Simulation summary

Calculations on one NO molecule in TiSi2O6 with an amorphous structure with rev-vdW-DF2 on r2SCAN+rVV10 geometries (remark: not checked against measurements; a learned potential made the glass; the search can miss sites where the gas takes an electron or reacts; in some cells counted from a lower form of the glass) yield an energy of solution at the energetically preferred site (w.r.t. the free gas, negative means bound, median of 5 model cells) of -0.38 eV.
Calculations on one Kr atom in Al3O3N with an amorphous structure with rev-vdW-DF2 on r2SCAN+rVV10 geometries (remark: not checked against measurements; a learned potential made the glass) yield an energy of solution at the energetically preferred site (w.r.t. the free gas, negative means bound, median of 5 model cells) of 2.27 eV.
Calculations on one NO molecule in low-density amorphous SiO2 with rev-vdW-DF2 on r2SCAN+rVV10 geometries (remark: not checked against measurements; the glass is a bond-switching model; the search can miss sites where the gas takes an electron or reacts) yield an energy of solution at the energetically preferred site (w.r.t. the free gas, negative means bound, median of 5 model cells) of -0.26 eV.
Calculations on one triplet O2 molecule in amorphous Ta3N5 with PBE0-D3(BJ) on r2SCAN+rVV10 geometries (remark: not checked against measurements; a learned potential made the glass; the search can miss sites where the gas takes an electron or reacts; for the intact gas, which may also react with the glass; in some cells the gas is partly an ion, which semilocal DFT favours, or some of the gas's spin passes to the glass) yield an energy of solution at the energetically preferred site (w.r.t. the free gas, negative means bound, median of 5 model cells) of 1.01 eV.
With PBE0-D3(BJ) on r2SCAN+rVV10 geometries, we obtain for one H2O molecule in CaMgSi2O6 with an amorphous structure (remark: not checked against measurements; a learned potential made the glass; for the intact gas, which may also react with the glass) an energy of solution at the energetically preferred site (w.r.t. the free gas, negative means bound, median of 5 model cells) of -1.18 eV.
With rev-vdW-DF2 on r2SCAN+rVV10 geometries, we obtain for one HF molecule in amorphous As2Se3 (remark: not checked against measurements; a learned potential made the glass) an energy of solution at the energetically preferred site (w.r.t. the free gas, negative means bound, median of 5 model cells) of -0.49 eV.